Calculated properties

SnSi<sub>3</sub>CGe<sub>3</sub> (space group P3m1, No. 156) by PET-OMAD-S (machine-learned potential) -> G<sub>H</sub> 50.60 GPa, aggregate Young's modulus Y (VRH) 126.6 GPa, C11 154.3 GPa, C12 53.56 GPa, C13 39.76 GPa, C33 189.8 GPa
MgMnCoPt (space group F-43m, No. 216), at the lattice parameters of MgMnRhPt by MACE-MPA-0 (machine-learned potential) -> G<sub>H</sub> 39.01 GPa, aggregate Young's modulus Y (VRH) 104.1 GPa, C11 116.8 GPa, C12 99.04 GPa, C44 91.81 GPa, ν<sub>H</sub> 0.335
UPtSn (space group F-43m, No. 216) by DFT-r2SCAN (remark: doubtful) -> G<sub>H</sub> 39.70 GPa, aggregate Young's modulus Y (VRH) 107.2 GPa, C11 167.9 GPa, C12 94.61 GPa, C44 41.90 GPa, ν<sub>H</sub> 0.350
MgCu<sub>2</sub>SnTe<sub>4</sub> (space group I-42m, No. 121) by WC -> G<sub>H</sub> 17.74 GPa, aggregate Young's modulus Y (VRH) 47.84 GPa, C11 66.48 GPa, C12 44.71 GPa, C13 45.13 GPa, C33 69.88 GPa
IrNiFe<sub>2</sub>Ag<sub>3</sub> (space group Cm, No. 8) by SevenNet-l3i5 (machine-learned potential) -> G<sub>H</sub> 34.25 GPa, aggregate Young's modulus Y (VRH) 95.03 GPa, ν<sub>H</sub> 0.388, polycrystalline longitudinal elastic wave velocity v<sub>l</sub> 4.132 km s⁻¹, transverse elastic wave velocity in the polycrystal 1.770 km s⁻¹, Debye temperature from elastic wave velocities 242.1 K
NbRu<sub>2</sub>Ag (space group P4/mmm, No. 123) by PET-OMat-S (machine-learned potential) -> G<sub>H</sub> 99.31 GPa, aggregate Young's modulus Y (VRH) 258.0 GPa, C11 303.7 GPa, C12 134.4 GPa, C13 191.0 GPa, C33 292.1 GPa
Nb<sub>4</sub>Ta<sub>3</sub>Mo<sub>2</sub> (space group P-3m1, No. 164) by DFT-r2SCAN -> G<sub>H</sub> 46.47 GPa, aggregate Young's modulus Y (VRH) 129.5 GPa, C11 259.5 GPa, C12 161.3 GPa, C13 179.7 GPa, C33 271.2 GPa
In<sub>4</sub>Ga<sub>2</sub>P<sub>5</sub>As (space group P3m1, No. 156) by PET-MAD-S 1.6 (machine-learned potential) -> G<sub>H</sub> 34.02 GPa, aggregate Young's modulus Y (VRH) 87.08 GPa, C11 115.0 GPa, C12 43.54 GPa, C13 35.43 GPa, C33 134.9 GPa
Pt2NiAg3 (space group C2/m), on the lattice of Pt2NiCu3 by EAM (force field) -> G<sub>H</sub> 83.97 GPa, aggregate Young's modulus Y (VRH) 234.6 GPa, ν<sub>H</sub> 0.397, polycrystalline longitudinal elastic wave velocity v<sub>l</sub> 5.263 km s⁻¹, transverse elastic wave velocity in the polycrystal 2.177 km s⁻¹, Debye temperature from elastic wave velocities 319.8 K
GeSi5 (space group R32) by DFT-PBEsol -> G<sub>H</sub> 58.80 GPa, aggregate Young's modulus Y (VRH) 144.8 GPa, C11 178.6 GPa, C12 51.49 GPa, C13 36.35 GPa
Ag<sub>2</sub>MgSnS<sub>4</sub> (space group Ama2, No. 40) by SevenNet-l3i5 (machine-learned potential) -> G<sub>H</sub> 13.97 GPa, aggregate Young's modulus Y (VRH) 38.30 GPa, ν<sub>H</sub> 0.371, polycrystalline longitudinal elastic wave velocity v<sub>l</sub> 4.073 km s⁻¹, transverse elastic wave velocity in the polycrystal 1.845 km s⁻¹, Debye temperature from elastic wave velocities 212.8 K
GaAl<sub>5</sub>P<sub>4</sub>As<sub>2</sub> (space group Cm, No. 8) by GFN1-xTB (tight binding) -> G<sub>H</sub> 35.17 GPa, aggregate Young's modulus Y (VRH) 90.01 GPa, ν<sub>H</sub> 0.280, Vickers hardness predicted by an empirical model 5.310 GPa, polycrystalline longitudinal elastic wave velocity v<sub>l</sub> 6.132 km s⁻¹, transverse elastic wave velocity in the polycrystal 3.391 km s⁻¹
Y3Co2Zn (space group P4/mmm) by DFT-HSE06 (remark: doubtful) -> G<sub>H</sub> 43.96 GPa, aggregate Young's modulus Y (VRH) 107.2 GPa, C11 124.4 GPa, C12 26.50 GPa, C13 40.17 GPa, C33 109.2 GPa
SrCF (space group C2/m) by DFT-PBEsol -> G<sub>H</sub> 14.79 GPa, aggregate Young's modulus Y (VRH) 40.83 GPa, ν<sub>H</sub> 0.380, polycrystalline longitudinal elastic wave velocity v<sub>l</sub> 4.491 km s⁻¹, transverse elastic wave velocity in the polycrystal 1.975 km s⁻¹
CrHf<sub>2</sub>Pd (space group Fm-3m, No. 225) by PET-OMat-S (machine-learned potential) -> G<sub>H</sub> 47.30 GPa, aggregate Young's modulus Y (VRH) 128.6 GPa, C11 211.1 GPa, C12 121.9 GPa, C44 49.21 GPa, ν<sub>H</sub> 0.359
MnPt<sub>7</sub> (space group Cmmm, No. 65) by PET-OMat-S (machine-learned potential) -> G<sub>H</sub> 58.59 GPa, aggregate Young's modulus Y (VRH) 159.5 GPa, ν<sub>H</sub> 0.361, polycrystalline longitudinal elastic wave velocity v<sub>l</sub> 3.753 km s⁻¹, transverse elastic wave velocity in the polycrystal 1.748 km s⁻¹, Debye temperature from elastic wave velocities 235.7 K
NaInTe (space group Cmcm, No. 63) by PET-OMat-S (machine-learned potential) -> G<sub>H</sub> 9.90 GPa, aggregate Young's modulus Y (VRH) 25.81 GPa, ν<sub>H</sub> 0.303, polycrystalline longitudinal elastic wave velocity v<sub>l</sub> 2.811 km s⁻¹, transverse elastic wave velocity in the polycrystal 1.493 km s⁻¹, Debye temperature from elastic wave velocities 154.8 K
MnNiS2O8 (space group P-3m1) by HSE12s -> G<sub>H</sub> 44.03 GPa, aggregate Young's modulus Y (VRH) 115.5 GPa, C11 207.1 GPa, C12 91.12 GPa, C13 61.86 GPa, C33 122.6 GPa
IrInS<sub>4</sub> (space group P2/m, No. 10), at the lattice parameters of IrAuS<sub>4</sub> by DFT-PBEsol -> G<sub>H</sub> 27.85 GPa, aggregate Young's modulus Y (VRH) 70.56 GPa, ν<sub>H</sub> 0.267, polycrystalline longitudinal elastic wave velocity v<sub>l</sub> 3.640 km s⁻¹, transverse elastic wave velocity in the polycrystal 2.053 km s⁻¹, Debye temperature from elastic wave velocities 258.3 K
MnTiF<sub>6</sub> (space group Fm-3m, No. 225) by DFT-PBEsol -> G<sub>H</sub> 30.34 GPa, aggregate Young's modulus Y (VRH) 81.06 GPa, C11 184.3 GPa, C12 31.30 GPa, C44 14.46 GPa, largest single-site spin moment (m<sub>max</sub>) 4.518 μ_B
HgMg<sub>2</sub>S<sub>3</sub> (space group P3m1, No. 156) by PET-OMat-S (machine-learned potential) -> G<sub>H</sub> 18.01 GPa, aggregate Young's modulus Y (VRH) 48.51 GPa, C11 82.30 GPa, C12 40.87 GPa, C13 35.41 GPa, C33 86.72 GPa
FeNiZn<sub>4</sub>Cd<sub>2</sub> (space group P4/mmm, No. 123) by MACE-MPA-0 (machine-learned potential) -> G<sub>H</sub> 37.03 GPa, aggregate Young's modulus Y (VRH) 98.59 GPa, C11 161.8 GPa, C12 48.80 GPa, C13 82.05 GPa, C33 127.0 GPa
Au4AgSb (space group Cmmm) by PET-MAD-S 1.6 (machine-learned potential) -> G<sub>H</sub> 9.02 GPa, aggregate Young's modulus Y (VRH) 26.26 GPa, ν<sub>H</sub> 0.456, polycrystalline longitudinal elastic wave velocity v<sub>l</sub> 2.747 km s⁻¹, transverse elastic wave velocity in the polycrystal 0.785 km s⁻¹, Debye temperature from elastic wave velocities 99.44 K
CaYPTe (space group R3m, No. 160) by SG4 -> G<sub>H</sub> 39.51 GPa, aggregate Young's modulus Y (VRH) 97.20 GPa, C11 113.3 GPa, C12 29.93 GPa, C13 38.78 GPa